Calculated properties

According to HSE06, C on Si's site near the interface of nitrided SiO2 on the polar faces of 4H-SiC (0.7 Å into the 4H-SiC from interface 1, the Si face, (0001), of 4H-SiC against nitrided SiO2, at a site bonded to 3 C + 1 N) (remark: one site in one model; this method missed its lab check) has a thermodynamic charge-state transition energy (0/-2) measured from the valence band top of amorphous SiO2 of 5.67 eV and a (0/-2) charge transition level below the CBM of amorphous SiO2 of 1.80 eV.
At the HSE06 level, an O vacancy near the interface of orthorhombic HfO2(100) on amorphous SiO2 (0.3 Å into the orthorhombic HfO2 layer from interface 1, coordinated by 2 Hf plus 1 Si) (remark: one site in one model; this method missed its lab check) shows a thermodynamic charge-state transition energy (0/-1) measured from the valence band top of amorphous SiO2 of 5.61 eV, a (0/-1) charge transition level below the CBM of amorphous SiO2 of 1.87 eV, a (-1/-2) charge transition level above the VBM of orthorhombic HfO2 of 5.13 eV, a depth of the (-1/-2) trap level below the conduction band edge of orthorhombic HfO2 of 0.90 eV, a thermodynamic charge-state transition energy (-1/-2) measured from the valence band top of amorphous SiO2 of 5.69 eV and a (-1/-2) charge transition level below the CBM of amorphous SiO2 of 1.78 eV.
According to HSE06, interstitial hydrogen near the SiO2/Si(111) heterointerface (on the a-SiO2 side, 0.1 Å from interface 1, bonds to Si: 2 at charge +1, 1 at charge -1) (remark: one site in one model; a metastable level; this method missed its lab check) has a thermodynamic charge-state transition energy (0/-1) measured from the valence band top of amorphous SiO2 of 4.21 eV and a (0/-1) charge transition level below the CBM of amorphous SiO2 of 3.26 eV.
At the HSE06 level, near-interfacial O_i defect in an a-Al2O3/a-SiO2 stack (on the a-SiO2 side, 5.5 Å from interface 1, bonds to Si: 2 at charge +1, 2 at charge -2) (remark: one site in one model; a metastable level; includes a wider rearrangement of the stack; the defect moves or rebonds away from this site; not converged with the cell's size; its depth differs with its charge; this method missed its lab check) shows a thermodynamic charge-state transition energy (-1/-2) measured from the valence band top of amorphous SiO2 of 1.41 eV and a (-1/-2) charge transition level below the CBM of amorphous SiO2 of 6.06 eV.
At the HSE06 level, Hf on Si's site near the interface of orthorhombic Hf0.5Zr0.5O2(100) on amorphous SiO2 (2.1 Å into the amorphous SiO2 from interface 2, at a site bonded to 4 O) (remark: one site in one model; includes a wider rearrangement of the stack; involves a charge at which the stack's own anions bond to each other; not converged with the cell's size; its depth differs with its charge; this method missed its lab check) shows a thermodynamic charge-state transition energy (+2/0) measured from the valence band top of amorphous SiO2 of 2.27 eV and a (+2/0) charge transition level below the CBM of amorphous SiO2 of 5.20 eV.
At the HSE06 level, interstitial O near the interface of amorphous SiO2 on amorphous InGaZnO4 (4.7 Å into the amorphous InGaZnO4 from interface 1, bonded to 1 In + 1 O + 1 Zn at charge +2, bonded to 1 Ga + 1 In + 1 Zn at charge -2) (remark: one site in one model; not converged with the cell's size; its depth differs with its charge; this method missed its lab check) shows a thermodynamic charge-state transition energy (+1/0) measured from the valence band top of amorphous SiO2 of 1.64 eV and a (+1/0) charge transition level below the CBM of amorphous SiO2 of 5.83 eV.